DFT results

Q: What does r²SCAN+rVV10 give for Ba5Bi2AsO (Cmc21)?
A: The NN Ba–O separation is 2.40 Å, the NN Ba–As separation is 3.17 Å and the NN Ba–Bi separation is 3.53 Å.

Task: estimate the r2SCAN result for Y(CO3)2 (#122).
Answer: electric field gradient (EFG) Vzz at yttrium nuclei -5.82 ×10²¹ V/m², EFG asymmetry parameter η at the Y site 0.00, electric field gradient (EFG) Vzz at carbon nuclei 2.67 ×10²¹ V/m² and EFG asymmetry parameter η at the C site 0.05

Q: What does r²SCAN+rVV10 give for CsRb3K4Br8 (#166)?
A: The absolute value of eQV_zz/h at the rubidium nucleus is 4.22 MHz and the highest NQR transition frequency for Rb is 2.22 MHz.

Q: What does HSE06 give for Cs2MgMnCl6 (#225)?
A: The calculated VBM–CBM gap is 5.13 eV.

Task: estimate the r²SCAN+U+rVV10 result for LiFe3Cl9 (#9).
Answer: hull distance 105 meV/atom and density 2.28 g/cm^3

Q: What does r²SCAN+rVV10 give for BaZnAs (#12)?
A: The Fermi-level DOS projected onto Ba 5d orbitals (per eV per Ba atom) is 0.090, the Fermi-level DOS projected onto Zn 3d orbitals (per eV per Zn atom) is 0.001, the Fermi-level DOS projected onto As 4s orbitals (per eV per As atom) is 0.005 and the Fermi-level DOS projected onto As 4p orbitals (per eV per As atom) is 0.031.

Task: estimate the r²SCAN+rVV10 result for Rb3UPu3S8 (R-3m).
Answer: me* 7.60 m0

Q: What does r2SCAN give for Ca2Cu7Al3 (P2/m)?
A: The C11 is 139 GPa, the C12 is 72.4 GPa, the C13 is 57.7 GPa, the C22 is 182 GPa, the C23 is 65.5 GPa and the C33 is 157 GPa.

Task: estimate the r2SCAN result for Fe3SnGe (#166).
Answer: volume scaling exponent of the magnetic moment 1.06 and modulus of hydrostatic compression 99.4 GPa

Q: What does r²SCAN+rVV10 give for KCdGeAs2 (#2)?
A: The calculated smallest direct band-gap energy Eg,dir is 1.13 eV.

Q: What does HSE06 give for C10H5BrCl2N2 (P21)?
A: The calculated smallest direct band-gap energy Eg,dir is 4.43 eV and the calculated energy gap including spin-orbit interaction is 4.42 eV.

Q: What does r2SCAN give for HfCoGa2 (#107)?
A: The shear elastic modulus is 81.9 GPa, the Young's modulus E is 209 GPa, the Poisson's ratio (μ) is 0.27, the density is 10.5 g/cm^3, the modulus of hydrostatic compression is 154 GPa and the elastic anisotropy (universal index) is 0.23.

Task: estimate the r2SCAN result for TiNiAs (P-62m).
Answer: titanium 3d occupation number per atom 3.1, DOS-weighted average of E − EF over occupied Ti 3d states -2.38 eV, nickel 3d occupation number per atom 8.9, DOS-weighted average of E − EF over occupied Ni 3d states -2.45 eV, arsenic 4s occupation number per atom 1.5 and DOS-weighted average of E − EF over occupied As 4s states -12.86 eV

Q: What does r2SCAN give for MoPd5Cu4 (#123)?
A: The K0 is 187 GPa.

Q: What does r2SCAN give for V5Mo4Ni (#123)?
A: The volume scaling exponent of the magnetic moment is 3.95 and the modulus of hydrostatic compression is 224 GPa.

Q: What does r2SCAN give for RbBi2(SeO3)F5 (P21/c)?
A: The ⟨q_Bader⟩(Rb) is 0.91 e, the ⟨q_Bader⟩(Bi) is 2.21 e, the ⟨q_Bader⟩(Se) is 2.08 e, the ⟨q_Bader⟩(O) is -1.16 e and the ⟨q_Bader⟩(F) is -0.79 e.

Q: What does r2SCAN give for SrLaIn2 (#11)?
A: The absolute value of eQV_zz/h at the lanthanum nucleus is 34.5 MHz and the highest NQR transition frequency for La is 7.32 MHz.

Q: What does r2SCAN give for Fe2AsTe3 (#6)?
A: The calculated VBM–CBM gap is 0.00 eV.

Q: What does r2SCAN give for CaNi2Al3 (P6/mmm)?
A: The ⟨q_Bader⟩(Ca) is 1.35 e, the ⟨q_Bader⟩(Ni) is -2.19 e and the ⟨q_Bader⟩(Al) is 1.01 e.

Task: estimate the r2SCAN result for LiScO2 (I41/amd).
Answer: ⟨q_Bader⟩(Li) 0.90 e, ⟨q_Bader⟩(Sc) 2.06 e and ⟨q_Bader⟩(O) -1.48 e

Task: estimate the r²SCAN+U result for BaCoTe2O8 (C2/m).
Answer: magnitude of the spin contribution to the cobalt magnetic moment in the presence of SOC 2.58 μ_B

Q: What does r2SCAN give for Ba2Rh2Ga3 (C2/m)?
A: The Drude plasma energy ħΩ_p is 3.21 eV, the r.m.s. Fermi speed is 4.40 ×10⁵ m/s, the ρλ is 22.7 ×10⁻¹⁶ Ω m², the lowest plasma frequency ωp is 2.71 eV, the maximum plasma frequency is 3.83 eV and the resistivity–mean free path product along the best axis is 17.2 ×10⁻¹⁶ Ω m².

Q: What does r2SCAN give for cubic antiperovskite Mn3CuN?
A: The magnetic moment is 2.14 Bohr magnetons per atom.

Q: What does r2SCAN give for Sr2BiPoO6 (#14)?
A: The volume is 15.7 Å³ per atom.

Q: What does r2SCAN give for Zn2SnGeN4 (Pmn21)?
A: The mean atoms-in-molecules (AIM) basin volume for Zn is 10.8 Å^3, the mean atoms-in-molecules (AIM) basin volume for Sn is 13.5 Å^3, the mean atoms-in-molecules (AIM) basin volume for Ge is 8.8 Å^3 and the mean atoms-in-molecules (AIM) basin volume for N is 13.7 Å^3.

Task: estimate the r2SCAN result for VIrSi (#187).
Answer: real part of the dielectric function at 633 nm 4.9 and imaginary relative permittivity (2nk) at 633 nm 22

Task: estimate the r2SCAN result for LaAl8 (#139).
Answer: Drude plasma energy ħΩ_p 6.39 eV, r.m.s. Fermi speed 8.59 ×10⁵ m/s, ρλ 11.1 ×10⁻¹⁶ Ω m², lowest plasma frequency ωp 6.18 eV, maximum plasma frequency 6.81 eV and resistivity–mean free path product along the best axis 10.5 ×10⁻¹⁶ Ω m²

Task: estimate the r2SCAN result for BaIr2GaGe (#129).
Answer: formation energy -0.59 eV atom⁻¹

Q: What does r²SCAN+rVV10 give for C20H14F2N2 (#14)?
A: The hole effective mass mh* normal to the (001) plane is 0.27 m0 and the hole effective mass along the a axis is 2.6 m0.

Q: What does r2SCAN give for YPdB4 (#139)?
A: The Drude plasma energy ħΩ_p is 2.70 eV, the r.m.s. Fermi speed is 3.79 ×10⁵ m/s, the ρλ is 27.5 ×10⁻¹⁶ Ω m², the lowest plasma frequency ωp is 2.69 eV, the maximum plasma frequency is 2.70 eV and the resistivity–mean free path product along the best axis is 27.2 ×10⁻¹⁶ Ω m².

Q: What does r2SCAN give for TiFe3 (#225)?
A: The intensity reflection coefficient at 450 nm is 55 %, the intensity reflection coefficient at 550 nm is 53 %, the intensity reflection coefficient at 633 nm is 51 % and the intensity reflection coefficient at 650 nm is 51 %.

Task: estimate the HSE06 result for Tl3Mg2PaS6 (C2/m).
Answer: calculated VBM–CBM gap 2.08 eV